Crystal & Space group & Functional & Calculated bandgap energy [eV] & observed \\
\hline
CaNiSi$_2$O$_6$ & C2/c, #15 & r2SCAN+U+rVV10 & 4.74 & - \\
Zr2Si & I4/mcm & PBEsol & 0.00 & band gap = 0 eV (tetragonal, metallic, no gap) \\